{"compound": "β-Si3N4(0001) with mixed NH2 (6.0 per nm²) and NH (6.0 per nm²) termination", "system": "reaction N-H* + N-SiH2Cl* → (N)2SiH2* + HCl (later ligand exchange; following N-H* + SiH2Cl2 → N-SiH2Cl* + HCl; the grafted Si is bonded to one NH of the surface), 1.50 nm² cell", "method": "RPBE//r2SCAN+rVV10", "remark": "not checked against measurements; may be largely strain; other bonds change too", "reaction energy with products at infinite separation [eV]": 1.53, "ΔE(ads. products), pre-desorption reaction energy [eV]": 1.09, "energy of desorption of the gaseous product [eV]": 0.44}
{"compound": "bare bixbyite-type In2O3(111)", "system": "ligand transfer O* + SiF4 → O-SiF3* + F*, which hands F to a top In atom (originally bonded to 5 O), 1.78 nm² cell", "method": "rev-vdW-DF2//r2SCAN+rVV10", "remark": "not checked against measurements; the ligand ends on another atom", "ΔE_rxn (separated reactants → product) [eV]": -1.29}
{"compound": "reaction SiOH* → OH* + Si* on Si-terminated tetragonal MoSi2(112)", "method": "r2SCAN+rVV10//rev-vdW-DF2", "remark": "not checked against measurements; the surface itself rearranges", "reaction energy at infinite separation of the adsorbed species [eV]": -0.49}
{"compound": "CH3C(CH)CHC(CH2)CH2* + O* → CH3C(C)CHC(CH2)CH2* + OH* on Ru(10-15)", "method": "rev-vdW-DF2", "remark": "not checked against measurements", "reaction energy at infinite separation of the adsorbed species [eV]": -0.24}
{"compound": "surface reaction CH3NH_ads → CH3_ads + NH_ads over Mo(110)", "method": "RPBE//rev-vdW-DF2", "remark": "not checked against measurements", "reaction energy at infinite separation of the adsorbed species [eV]": -1.13}
{"compound": "amorphous MoO3 with 4.1 OH/nm² (model of the native oxide on Mo)", "system": "reaction O-H* + MoO2Br2 → O-MoOBr2(OH)*, 1.46 nm² cell", "method": "rev-vdW-DF2//r2SCAN+rVV10", "remark": "not checked against measurements; one patch of a glass that a learned potential made", "adsorbed-product state energy with respect to the isolated reactants [eV]": -0.52}
{"compound": "OH-covered a-SiO2 with 4.1 OH nm⁻²", "system": "reaction O-H* + (O)2Zr(C5H5)(NMe2)* → (O)3Zr(C5H5)* + HNMe2 (later ligand exchange; following O-H* + ZrCp(NMe2)3 → O-Zr(C5H5)(NMe2)2* + HNMe2 and then O-H* + O-Zr(C5H5)(NMe2)2* → (O)2Zr(C5H5)(NMe2)* + HNMe2; the grafted Zr is bonded to two O of the surface), 1.45 nm² cell", "method": "RPBE//r2SCAN+rVV10", "remark": "not checked against measurements; may be largely strain; one patch of a glass that a learned potential made", "reaction energy with products at infinite separation [eV]": -0.17, "ΔE(ads. products), pre-desorption reaction energy [eV]": 0.04, "energy of desorption of the gaseous product [eV]": -0.22}
{"compound": "the reaction TiF4* + AlH2* → AlH2F* + TiF3* on Al-terminated Al3Ti(110)", "method": "rev-vdW-DF2", "remark": "this method puts whole depositions too far uphill", "reaction energy at infinite separation of the adsorbed species [eV]": 0.43}
{"compound": "RuCl4* → RuCl3* + Cl* on the Al-terminated RuAl(100) surface", "method": "optB88-vdW//rev-vdW-DF2", "remark": "this method puts whole depositions too far uphill; a bond is so stretched that an adsorbate may be little more than its pieces", "reaction energy at infinite separation of the adsorbed species [eV]": -0.29}
{"compound": "pristine W(110)", "system": "reaction MeSO3H → O3SMe* + H* (by O-H scission; MeSO3H = methanesulfonic acid), 1.13 nm² cell", "method": "RPBE//r2SCAN+rVV10", "remark": "not checked against measurements", "ΔE_rxn (separated reactants → adsorbed products, surface annealed) [eV]": -1.62}
{"compound": "the reaction cyclo[CH2CH2CH2CH2CH2]* → cyclo[CH2CH2CH2CH2CH]* + H* on Si-terminated C49-TiSi2(021) (axes a < c < b)", "method": "r2SCAN+rVV10//rev-vdW-DF2", "remark": "not checked against measurements", "reaction energy at infinite separation of the adsorbed species [eV]": -0.66}
{"compound": "formation of Mo(NH)I2* and H* from Mo(NH2)I2* on the Mo/N-terminated β-Mo2N(001) slab", "method": "optB88-vdW//rev-vdW-DF2", "remark": "this method puts whole depositions too far uphill; the program warned about an electronic state", "reaction energy at infinite separation of the adsorbed species [eV]": 0.06}
{"compound": "amorphous HfO2 with 6.7 OH per nm²", "system": "reaction [C4H10O3P]H* + HfCp(NMe2)3 → [C4H10O3P]Hf(C5H5)(NMe2)2* + HNMe2 (HfCp(NMe2)3 = (cyclopentadienyl)tris(dimethylamido)hafnium) at a full inhibitor layer of butylphosphonic acid (bound by BuPO3H2 + OH* → PC4H10O3* + H2O; 3.3 per nm²), 1.19 nm² cell", "method": "rev-vdW-DF2//r2SCAN+rVV10", "remark": "not checked against measurements; one patch of a glass that a learned potential made", "adsorbed-product state energy with respect to the isolated reactants [eV]": -0.40, "reaction energy including product desorption, relative to the separated reactants [eV]": -0.48}
{"compound": "bare TiN(100)", "system": "reaction Ru(tmm)(CO)3 → Ru(tmm)(CO)2* + CO* (Ru(tmm)(CO)3 = tricarbonyl(trimethylenemethane)ruthenium) at a full inhibitor layer of ethanethiol (bound by EtSH → C2H5S* + ½ H2; 5.0 per nm²), 1.78 nm² cell", "method": "rev-vdW-DF2//r2SCAN+rVV10", "remark": "not checked against measurements", "adsorbed-product state energy with respect to the isolated reactants [eV]": 1.23}
{"compound": "surface reaction BCl* + H* → HCl* + B* on the Cu(111) surface", "method": "optB88-vdW//rev-vdW-DF2", "remark": "not checked against measurements", "reaction energy at infinite separation of the adsorbed species [eV]": 2.15}
{"compound": "Al(N(CH3)2)F2* → AlF2* + N(CH3)2* over the Al/Co-terminated CoAl (110) surface", "method": "rev-vdW-DF2", "remark": "this method puts whole depositions too far uphill", "reaction energy at infinite separation of the adsorbed species [eV]": 0.24}
{"compound": "amorphous TiO2 film surface with an areal OH density of 4.1/nm²", "system": "reaction O-H* + Mo(NMe2)4 → O-Mo(NMe2)3* + HNMe2 (Mo(NMe2)4 = tetrakis(dimethylamido)molybdenum), 1.46 nm² cell", "method": "optB88-vdW//r2SCAN+rVV10", "remark": "not checked against measurements; one patch of a glass that a learned potential made", "adsorbed-product state energy with respect to the isolated reactants [eV]": -2.82, "reaction energy including product desorption, relative to the separated reactants [eV]": -1.84, "energy required to desorb the gaseous product [eV]": 0.98}
{"compound": "decomposition of surface-bound CF3 to surface-bound CF2 and fluorine adatom on Ir(111)", "method": "RPBE//rev-vdW-DF2", "remark": "not checked against measurements", "reaction energy at infinite separation of the adsorbed species [eV]": 0.22}
{"compound": "Rh(CH2CHCH2)(CO)2_ad → Rh(CH2CHCH)(CO)2_ad + H_ad on RhSi(011) (MnP-type, Si-terminated, axes b < a < c)", "method": "r2SCAN+rVV10//rev-vdW-DF2", "remark": "this method puts whole depositions too far uphill", "reaction energy at infinite separation of the adsorbed species [eV]": -0.06}
{"compound": "reaction Ni(Cp)* + H* → Ni* + CpH* on Ni/Si-terminated NiSi(111)", "method": "rev-vdW-DF2", "remark": "this method puts whole depositions too far uphill", "reaction energy at infinite separation of the adsorbed species [eV]": 0.06}
{"compound": "hydroxylated monoclinic ZrO2(-111) with 4.5 bridging OH nm⁻²", "system": "reaction O-H* + Ru(tmm)(CO)3 → O-Ru(CO)3(tmm·H)* (Ru(tmm)(CO)3 = tricarbonyl(trimethylenemethane)ruthenium) at a full inhibitor layer of butylphosphonic acid (bound by BuPO3H2 + OH* → PC4H10O3* + H2O; 4.5 per nm²), less one molecule per cell,, 1.33 nm² cell", "method": "r2SCAN+rVV10", "remark": "not checked against measurements; the reference layer relaxed to a lower form", "adsorbed-product state energy with respect to the isolated reactants [eV]": 1.77}
{"compound": "WOF4* → WOF3* + F* on the Si-terminated tetragonal WSi2(112) surface", "method": "RPBE//rev-vdW-DF2", "remark": "this method puts whole depositions too far uphill", "reaction energy at infinite separation of the adsorbed species [eV]": -1.87}
{"compound": "Si0.5Ge0.5(100)-(2×1), with one H on each dimer atom", "system": "etch step (*Si)Si(OH)3 + H2O(g) + H2O(g) → *SiH + H2O(g) + Si(OH)4(g) (H2O breaking the last Si-Si back bond, with a second H2O as the proton's relay; once the site has reacted with 2 H2O), at the Si that starts bonded to O at 1.63, O at 1.64, O at 1.65 and Si at 2.36 Å, whose 2.36 Å bond breaks, 1.22 nm² cell", "method": "rev-vdW-DF2//r2SCAN+rVV10", "remark": "not checked against measurements; may include the relief of strain in an etched pit; one random arrangement of the alloy", "energy of reaction for infinitely separated reactants and products [eV]": -0.98, "reaction energy before product desorption (relative to isolated reactants) [eV]": -1.71, "energy cost of releasing both volatile products from the surface into the gas phase [eV]": 0.73}
{"compound": "Cu2O(100) with 5.6 bridging OH per nm² (a model of copper's native oxide)", "system": "reaction Si(nPr)(OMe)3 → Si(nPr)(OMe)2* + OMe* (Si(nPr)(OMe)3 = trimethoxy(propyl)silane), 1.43 nm² cell", "method": "rev-vdW-DF2//r2SCAN+rVV10", "remark": "not checked against measurements; a product has no bond to the surface, and might desorb", "ΔE_rxn (separated reactants → adsorbed products, surface annealed) [eV]": -1.02}